Calculated properties

Rb4Mg2S5 [P1, triclinic] by r2SCAN+rVV10 → E_form -1.36 eV per atom
BaZn2(AsO4)2 [P21/c, monoclinic] by r²SCAN → net magnetization 0.00 Bohr magnetons per atom
Y7Ir16AsO48 [Cm, monoclinic] by r²SCAN → calculated band gap 0.00 eV
Cd4B6O13 [I-43m] by the study of doping limits (r2SCAN, against HSE06's band edges) → p-type Fermi-level pinning energy above the valence-band maximum 1.37 eV, n-type dopability limit below the conduction-band minimum (CBM) -0.31 eV
BaLaHOF2 [P21/m, monoclinic] by r2SCAN+rVV10 → D_calc 5.64 g/cc, E_hull (compound itself excluded from the hull) 52 meV per atom, cohesive energy Ec 5.52 eV per atom
LiPr2TaO6 [P21/c, monoclinic] by r²SCAN → incompressibility 113 GPa
Al2ZrTe4 [R3m], (0001) surface by r2SCAN+rVV10 → valence band maximum below the vacuum level 3.16 eV
NiTe3 [Pnnm, orthorhombic] by r2SCAN+rVV10 → incompressibility 45 GPa
As2S3 [P63cm, hexagonal] by HSE06 → calculated band gap 2.33 eV [experimental value: As2S3 (amorphous): optical gap 2.34 eV (optical absorption)]
Cr4AlB4 [Immm, orthorhombic] by r²SCAN → E_form -0.42 eV per atom
ZrMo3Te6I2 [P63/mmc] by HSE06 → calculated band gap 0.38 eV
Ba8Bi3AsSe2 [P1, triclinic] by r²SCAN → average volume per atom 39.6 Å3/atom
KBa2La2(BO3)3Te [C2221, orthorhombic] by HSE06 → calculated band gap 3.81 eV
Ni20Pt4Ge22BAs [P1] by r²SCAN → E_form -0.27 eV per atom
LaZrN2 [R-3m, rhombohedral] by r2SCAN+rVV10 → net magnetization 0.00 Bohr magnetons per atom
Zn2NiO4(2 1 1) surface [P4122, tetragonal], no spin by r²SCAN (remark: may be polar) → surface energy per unit area 1.56 J m⁻²